Calculated properties

compound  space group  system  method  remark  result  expt.
Ga2InN2As  P3m1, trigonal  neutral vacant As site, 24-atom host supercell  HSE06  -  density of states within about 0.4 eV of the Fermi level 0.147 states/eV per atom  -
SnInNi6  P-6m2, hexagonal  Au replacing Ni (site 2 of 2), 1/18 substitution  HSE06  doubtful: it includes the strain energy of another functional's geometry  substitution energy 0.20 eV  -
GaCoB2O6  R-3, rhombohedral  Sn replacing Ga, 1/4 substitution  HSE06  doubtful: it includes the strain energy of another functional's geometry  substitution energy 0.64 eV  -
Al3Cr  I4/mmm, tetragonal  W replacing Cr, 1/8 substitution  r2SCAN+rVV10  -  density of states within about 0.4 eV of the Fermi level 0.290 states/eV per atom; spin polarisation near the Fermi level -12.78 %; net spin moment of the cell 1.168 μB; largest spin moment on one atom 2.948 μB  -
WTi  Pmmn, orthorhombic  neutral Ti on the W site (next to 12 Ti and 2 W), 32-atom host supercell  HSE06  -  density of states within about 0.4 eV of the Fermi level 0.851 states/eV per atom  -
Pd4Sc5Ge6  C2/m, monoclinic  neutral vacant Pd site, 30-atom host supercell  PBEsol  -  density of states within about 0.4 eV of the Fermi level 0.375 states/eV per atom  -
Cu3AsS4  P-43m, cubic  Au replacing As, 1/4 substitution  r²SCAN  -  substitution energy 0.75 eV  -
A15 AlMo3  -  In replacing Al, 25% In substitution  r²SCAN  -  lattice constant a 4.984 Å; mean distance from the doped site to its 12 nearest neighbours 2.827 Å; change in volume per atom 2.274 %  -
Ba4Mg5Y  -  (110) film, about 12 Å thick (on the ordered crystal's own axes), with La for the outermost Ba  PBEsol  -  mean distance to the nearest neighbour 3.357 Å; height between the outermost atoms 8.523 Å; distance from a replaced site to the nearest atom of the rest of the film 3.319 Å  -
Na4MgSi2Se6  C2  Sb substituting for Si, 1 in 4  HSE06  -  calculated widest gap near the Fermi level 1.625 eV; calculated gap between filled and empty levels 0.000 eV  undoped Na4MgSi2Se6 (monoclinic, C2): band gap 2.85 eV
PbTl2OsO6  R-3  Zn substituting for Tl, 1 in 6  PBEsol  doubtful  substitution energy -0.54 eV  -
NiPt  -  (001) film, about 8 Å thick, with Ru for the outermost Ni  PBEsol  -  spin polarisation near the Fermi level 0.97 %; largest spin moment on one atom 0.641 μB  -
MoP  P-6m2  Zn substituting for Mo, 1 in 27  BLYP  -  density of states within about 0.4 eV of the Fermi level 0.407 states/eV per atom  -
linzhiite (FeSi2)  -  -  LDA  -  density of states within about 0.4 eV of the Fermi level 0.414 states/eV per atom  -
CoCs3H6  Fm-3m, cubic  (110)-oriented surface, d_slab = 9.3 Å  SevenNet-0+D3(BJ) (machine-learned potential)  -  surface energy 0.29 J/m2  -
GaNi4V  P-1, triclinic  -  HSE06  -  volume 11.2 Å³/atom  -